1. Se-doped 3C-SiC (F-43m) with 3.12% of the Si sites substituted (1.5×10²¹ cm⁻³), without spin-orbit coupling, r2SCAN cell size and shape kept as before doping, periodically spaced neutral dopants, local point group -43m: LAK on r2SCAN geometries (remark: the same calculation in HSE06 missed its lab check; another form is close in energy, and other methods may prefer it) calculated change in the gap between the host-like VBM and CBM on doping -0.135 eV